AM05 gives Pd2AsSe(001) (P21/c, monoclinic) (5.7 Å film) a vacuum work function of 4.85 eV.
DFT-HSE06 gives PdAg2GaF6(110) (P-1, triclinic) (9.7 Å film) (remark: doubtful: the cells may differ in a second way, such as a distortion that only some of them made, so their differences needn't come from the stated change) a vacuum work function of 6.23 eV.
HISS gives a thin film exposing the (100) face of YPd2Au8 (about 7 Å thick (on the ordered crystal's own axes), with Ag for the outermost Au) (remark: doubtful) a vacuum work function of 4.56 eV.
HSEsol gives the (100) surface of Pt2AgZn2 (P4/mbm) (11.0 Å film) a vacuum work function of 4.73 eV.
DFT-PBEsol gives VTaC2(100) (C2/m, monoclinic) (19.4 Å film) a vacuum work function of 4.02 eV.
rMS-RPBEl gives Au2GaSb(110) (I-42d, tetragonal) (8.0 Å film) (remark: doubtful: the cells may differ in a second way, such as a distortion that only some of them made, so their differences needn't come from the stated change) a vacuum work function of 4.58 eV.
DFT (LDA) gives the (100) surface of LuZnSn2 (P4/nmm) (8.5 Å film) a vacuum work function of 4.19 eV.
DFT-r2SCAN gives CoCu2Al4(11-20) (R-3m, rhombohedral) (6.9 Å film) a vacuum work function of 4.39 eV.